First-principles data

Crystal & Symmetry & Theory & Result \\
\hline
monoclinic Ba2 Ce1 O6 Th1 & P2$_{1}$/c & r2SCAN shifted to the HSE06 gap with spin–orbit coupling & energy at which direct absorption first reaches 1 per micrometre 4.26 eV; theoretical blueshift of the absorption onset from the bandgap 0.52 eV; energy at which direct absorption first reaches 10 per micrometre 4.76 eV; linear absorption coefficient (direct transitions, 589 nm) 0.00 per μm; limiting efficiency of a 0.5-micrometre-thick solar cell based on the direct absorption spectrum 0.0 % \\
trigonal Al1 In1 O6 Ru1 & P$\bar{3}$1c & DFT-r2SCAN & site-projected magnetic moment of Ru 1.15 μ_B; site-projected magnetic moment of O 0.06 μ_B \\
orthorhombic Au1 H1 Rb1 & Cmmm & r2SCAN+rVV10 shifted to the HSE06 gap & theoretical blueshift of the absorption onset from the bandgap 0.85 eV; energy at which direct absorption first reaches 10 per micrometre 2.83 eV; linear absorption coefficient (direct transitions, 589 nm) 2.6 per μm; limiting efficiency of a 0.5-micrometre-thick solar cell based on the direct absorption spectrum 10.7 % \\
orthorhombic Ca2 Fe1 Pt2 & Immm & DFT-r2SCAN & Ca 3d partial density of states at the Fermi level per eV per Ca atom 0.24; Fe 3d partial density of states at the Fermi level per eV per Fe atom 0.65; Pt 5d partial density of states at the Fermi level per eV per Pt atom 0.16 \\
BaMg2Ag2In2 & R-3m & DFT-r2SCAN & absolute value of eQV_zz/h at the indium nucleus 110 MHz; maximum indium nuclear quadrupole resonance (NQR) frequency 18.4 MHz \\
triclinic O7 P2 Sn1 Zn1 & P$\bar{1}$ & DFT-r2SCAN & electric field gradient V$_{zz}$ at Zn 7.92 ×10²¹ V/m²; EFG asymmetry parameter η at the Zn site 0.34; absolute value of eQV_zz/h at the zinc nucleus 23.4 MHz; maximum zinc nuclear quadrupole resonance (NQR) frequency 6.86 MHz; electric field gradient V$_{zz}$ at Sn -17.7 ×10²¹ V/m²; EFG asymmetry parameter η at the Sn site 0.60 \\
Ti5Ru6Ga & Immm & DFT-r2SCAN & optical dielectric constant (real part, 633 nm) 21; imaginary part of the dielectric function at 633 nm 32 \\
rhombohedral As3 La1 Mg3 & R$\bar{3}$ & DFT-HSE06 & theoretical smallest direct band-gap energy E$_{g}$,dir 2.13 eV; theoretical band gap including spin-orbit coupling 1.57 eV \\